Computed values

DFT (PBEsol) predicts that the O_i (q = 0) defect in Hf3P2 (hafnium phosphide) in Pnma (40 atoms/cell) has a density of states within about 0.4 eV of the Fermi level of 0.447 states/eV per atom.
RPBE predicts that Mg2AlB6 (magnesium aluminum boride) in P6/mmm has a density of states within about 0.4 eV of the Fermi level of 0.156 states/eV per atom.
DFT (PBEsol) gives CoNiSi2 (cobalt nickel silicide) in Pmmm (ε_biaxial = -3.6%, strain plane (100)) a density of states within about 0.4 eV of the Fermi level of 0.523 states/eV per atom.
PW91 predicts that Mo3CoB3 (molybdenum cobalt boride) in Cmcm has a density of states within about 0.4 eV of the Fermi level of 0.472 states/eV per atom.
DFT (PBEsol) gives the La-Sc-Ir compound LaScIr4 in F-43m a density of states within about 0.4 eV of the Fermi level of 0.750 states/eV per atom.
vdW-DF-C09 predicts that the Sn_As defect in InAlAs2 (indium aluminum arsenide) in P-3m1 (5.56% Sn-doped) has a density of states within about 0.4 eV of the Fermi level of 0.373 states/eV per atom.
rev-vdW-DF2 gives the V_S (q = 0) defect (site 1 of 2) in Pt5S2Se8 in P1 (30 atoms/cell) a density of states within about 0.4 eV of the Fermi level of 0.283 states/eV per atom.
DFT (PBEsol) predicts that the Br_Se defect in HfSeTe in P3m1 (1 out of 9) has a density of states within about 0.4 eV of the Fermi level of 0.260 states/eV per atom.
DFT (PBEsol) gives the Sb_Sn defect in Si2GeSn in P3m1 (1 out of 9) a density of states within about 0.4 eV of the Fermi level of 0.146 states/eV per atom.
revPBE predicts that Lu substituting for Zr (site 2 of 6) in YTiZr2 in P3m1 (16.7% Lu) has a density of states within about 0.4 eV of the Fermi level of 1.330 states/eV per atom.
vdW-DF-cx gives Ti substituting for Lu in LuPd3 in Pm-3m (25% Ti) (remark: doubtful) a density of states within about 0.4 eV of the Fermi level of 0.395 states/eV per atom.
DFT (PBEsol) predicts that NiAs-type PtSn in P63/mmc has a density of states within about 0.4 eV of the Fermi level of 0.378 states/eV per atom.
DFT-LDA gives SbVS4 in P-6m2 a density of states within about 0.4 eV of the Fermi level of 0.607 states/eV per atom, a spin polarisation near the Fermi level of -6.23 % and a largest spin moment on one atom of 0.278 μB.
DFT (r2SCAN) gives the V_B (q = 0) defect in orthorhombic RuB2 (24 atoms/cell) a density of states within about 0.4 eV of the Fermi level of 0.198 states/eV per atom.
DFT (r2SCAN) gives the N_O defect (next to 2 Ru) in Sr2TiRuO6 (strontium titanium ruthenium oxide) in P4/mmm (16.7% N-doped) a density of states within about 0.4 eV of the Fermi level of 0.207 states/eV per atom, a spin polarisation near the Fermi level of -27.28 %, a net spin moment of the cell of 0.562 μB and a largest spin moment on one atom of 0.306 μB.
DFT (r2SCAN) gives the V_C (q = 0) defect in CrCS in Pmn21 (24 atoms/cell) a density of states within about 0.4 eV of the Fermi level of 0.614 states/eV per atom.
AM05 gives a 2D sheet of LaYTe6 (lanthanum yttrium telluride) a density of states within about 0.4 eV of the Fermi level of 0.269 states/eV per atom.
DFT (PBEsol) predicts that the O_i (q = 0) defect in SnGe9 (tin germanide) in Cm (30 atoms/cell) has a density of states within about 0.4 eV of the Fermi level of 0.061 states/eV per atom.
DFT (r2SCAN) gives Al substituting for Ge (site 2 of 2) in CdGeAs2 in Amm2 (1 in 8) a density of states within about 0.4 eV of the Fermi level of 0.259 states/eV per atom.
LAK gives the Ta_W defect in W2ReO9 (tungsten rhenium oxide) in P-3m1 (25% Ta-doped) a density of states within about 0.4 eV of the Fermi level of 0.117 states/eV per atom.
DFT (PBEsol) predicts that the Cu_Fe defect (site 3 of 3) in Fe-Co compound Fe5Co in P-3m1 (-0.8% biaxial strain in the (0001) plane (cubic {111}), 20% Cu substitution) has a density of states within about 0.4 eV of the Fermi level of 1.231 states/eV per atom, a spin polarisation near the Fermi level of -9.94 %, a net spin moment of the cell of 10.27 μB and a largest spin moment on one atom of 2.225 μB.
DFT (PBEsol) gives MoN in P63/mmc a density of states within about 0.4 eV of the Fermi level of 0.415 states/eV per atom.
DFT-LDA predicts that the V_Cu (q = 0) defect in Cu in Fm-3m (27 atoms/cell) has a density of states within about 0.4 eV of the Fermi level of 0.277 states/eV per atom.
DFT (r2SCAN) gives Hf3W3Mo2N8 in Pm a density of states within about 0.4 eV of the Fermi level of 0.278 states/eV per atom and an energy of mixing from W3MoN4 and Hf3MoN4 in the Pmn21 structure of -137.0 meV/atom.
DFT (r2SCAN) predicts that GaAl5As2P4 in Cm has a density of states within about 0.4 eV of the Fermi level of 0.167 states/eV per atom.
DFT (PBE) gives the Al_Ni defect in Pd-Ni compound PdNi in R-3m (25% Al-doped) (remark: doubtful) a density of states within about 0.4 eV of the Fermi level of 1.067 states/eV per atom and a spin polarisation near the Fermi level of -34.26 %.
DFT (PBEsol) gives Li2Ga2AlGe (lithium gallium aluminum germanide) in P1 a density of states within about 0.4 eV of the Fermi level of 0.260 states/eV per atom.
rVV10 predicts that the Ga_Sn defect in SnCdSeTe in R3m (1 out of 7) (remark: doubtful) has a density of states within about 0.4 eV of the Fermi level of 0.223 states/eV per atom.
DFT-LDA gives WTe2 in Pmn21 a density of states within about 0.4 eV of the Fermi level of 0.305 states/eV per atom.
DFT (PBE) gives Ca2Ir2SO5 in Cm a density of states within about 0.4 eV of the Fermi level of 0.459 states/eV per atom, a spin polarisation near the Fermi level of -21.08 %, a largest spin moment on one atom of 0.532 μB and an energy of mixing from CaIrO3 and CaIrS3 in the Cmcm structure of 89.78 meV/atom.
r²SCAN+D3(BJ) predicts that the Mo_Ti (q = 0) defect in WTiMoS6 (tungsten titanium molybdenum sulfide) in P3m1 (36 atoms/cell) (remark: doubtful: the average over energy may be far from the value at the Fermi level itself, and can even change the other way) has a density of states within about 0.4 eV of the Fermi level of 0.215 states/eV per atom.
vdW-DF-cx predicts that Cs substituting for Ba in BaFe2PAs in I4mm (1 in 5) has a density of states within about 0.4 eV of the Fermi level of 0.786 states/eV per atom.